crystal	system	functional	remark	precursor-state adsorption energy before reaction (negative = bound) [eV]
α-cristobalite SiO2(101) with 4.9 single silanols per nm²	reaction O-Co(C5H5)* + MeOH → O-Co(OMe)* + CpH (co-reactant's ligand exchange; following O-H* + CoCp2 → O-Co(C5H5)* + CpH; the grafted Co is bonded to one O and one OH of the surface), 1.63 nm² cell	r2SCAN+rVV10	not checked against measurements; its electronic state is in doubt; the reference surface isn't in its lowest form; the reference surface relaxed to a lower form	-0.98